Computed values

[r2SCAN] Bi3 Sb1 Se3 Te3, Br substituting for Se (next to 3 Bi) in a sheet, 1 out of 6 (remark: doubtful): electron work function = 4.38 eV
[PBE] (001)-oriented C54 titanium disilicide surface, slab thickness = 10.6 Å: electron work function = 3.71 eV [observed: TiSi2 (Fddd): work function 3.95 eV]
[PBEsol] (010)-oriented Bi1 Ga1 Ni2 surface (Pmc2₁), slab thickness = 18.0 Å: electron work function = 4.29 eV
[LDA] (100)-oriented Cu2 Mo1 Ti1 surface (Pmn2₁), slab thickness = 8.8 Å: electron work function = 4.80 eV
[PBE] TiTa2Nb2N5 (C2/m), (100) surface, 6.9 Å film: electron work function = 3.27 eV
[PBEsol] nickel monosilicide, (001)-oriented slab, about 8 Å thick, with cobalt in place of the outermost nickel: electron work function = 4.58 eV
[LDA] (100)-oriented Co1 Ni1 Si6 Ti1 surface (I4mm), slab thickness = 3.6 Å: electron work function = 4.89 eV
[LDA] Ni, (11-20) film, about 8 Å thick: electron work function = 4.87 eV
[LDA] W3Mo2 (Fmmm), (010) surface, 4.4 Å film: electron work function = 4.57 eV
[PBE] Ta4NbC5 (C2/m), (100) surface, 13.7 Å film: electron work function = 4.19 eV
[PBEsol] Ti2Pt2GeSi (R3m), (11-20) surface, 4.2 Å film: electron work function = 4.24 eV
[PBEsol] yuanjiangite (AuSn), (11-20) surface, slab thickness = 6.5 Å: electron work function = 4.43 eV
[PBEsol] copper monoxide, Bi substituting for Cu in a sheet, 25% Bi doping (remark: doubtful): electron work function = 4.54 eV
[rSCAN] (11-20)-oriented Ag1 In1 surface (P3m1), slab thickness = 7.8 Å: electron work function = 4.11 eV
[PBE+D3(BJ)] Ge1 S1 Se1 (P2/m), nanosheet, N = 2 layers: electron work function = 5.69 eV
[PBE] (111)-oriented Cu3Au-type Ni₃In surface, slab thickness = 4.3 Å: electron work function = 4.55 eV
[PBEsol] MnFe2Ni3 (Pmmm), (110) surface, 8.1 Å film: electron work function = 4.91 eV
[PBEsol] (110)-oriented L21 Co₂MnGa surface, slab thickness = 4.0 Å: electron work function = 4.68 eV
[PBEsol+SOC] (11-20)-oriented C1 Si6 Sn1 surface (R3m), slab thickness = 7.5 Å: electron work function = 4.51 eV
[PBEsol] MnCoB4 (Pmm2), (110) surface, 9.4 Å film: electron work function = 5.26 eV
[PBE] SiAl2 (P-3m1), (10-10) surface, 12.3 Å film: electron work function = 4.21 eV
[LDA] (11-20)-oriented Pt1 S1 Te1 surface (P3m1), slab thickness = 9.6 Å: electron work function = 5.24 eV
[PBE] (010)-oriented indium monoantimonide surface (Pmmn), slab thickness = 9.0 Å: electron work function = 4.37 eV [observed: InSb (F-43m): work function 4.77 eV (300 K, photoelectric emission)]
[PBEsol] (10-10)-oriented In1 Sn1 surface (P6₃/mmc), slab thickness = 15.9 Å: electron work function = 4.07 eV
[LDA] S4 Ta1 W1 (Pm), nanosheet, thickness 1 layer: electron work function = 6.13 eV
[r²SCAN+rVV10] (001)-oriented Nb1 Si6 Ta2 surface (C222), slab thickness = 13.2 Å: electron work function = 4.26 eV
[PBEsol] ScBN2 (C2/m), (001) surface, 9.8 Å film: electron work function = 4.45 eV
[r2SCAN] (001)-oriented Mo3 Nb2 surface (C2/m), slab thickness = 13.7 Å: electron work function = 3.75 eV
[PBE] (100)-oriented Ga1 Hf2 Si1 surface (Pmn2₁), slab thickness = 5.6 Å: electron work function = 4.16 eV
[PBE] In, (111) film, about 8 Å thick, with Ti for the outermost In: electron work function = 3.63 eV
[LDA] (001)-oriented Mo1 Si6 W2 surface (C222), slab thickness = 13.1 Å: electron work function = 4.48 eV
[WC] TiTaGe2Si2 (C2), (100) surface, 4.3 Å film: electron work function = 4.32 eV